With golden rule with model ε(q) on k·p from HSE with spin-orbit coupling, exact exchange interpolated by composition, we obtain for GaIn3As3Sb under −1% strain a log₁₀ C_n (direct Auger) of -26.33 cm⁶/s and a log10 of the direct hole-hole-electron Auger recombination coefficient of -26.28 cm⁶/s.